compound & system & method & remark & result \\
\hline
a regular O atom (as a self-trapping site) near the interface of amorphous HfO2 on amorphous In3GaZn2O8 & 6.2 Å into the amorphous HfO2 from interface 2, at a site bonded to 2 Hf & HSE06 & one site in one model; a metastable level; the glass itself may hold the carrier; this method missed its lab check & ε$_{vert}$(+1→0) − E$_{VBM}$(a-In$_3$GaZn$_2$O$_8$) 2.40 eV; reorganization energy in the final charge state, q = +1 → 0 1.60 eV; configuration coordinate displacement ΔQ for the +1/0 transition 5.1 amu^½ Å \\
an O vacancy near the interface of amorphous Al2O3 on amorphous In3GaZn2O8 & 5.2 Å into the amorphous Al2O3 from interface 1, at a site bonded to 4 Al & HSE06 & one site in one model; one charge is only metastable; a nearby site is lower; a lower state of another sort isn't counted; a lower structure may be missing; this method missed its lab check; includes rebonding & ε$_{vert}$(+1→+2) − E$_{VBM}$(a-In$_3$GaZn$_2$O$_8$) 1.06 eV; reorganization energy in the final charge state, q = +1 → +2 2.83 eV; configuration coordinate displacement ΔQ for the +2/+1 transition 13.0 amu^½ Å \\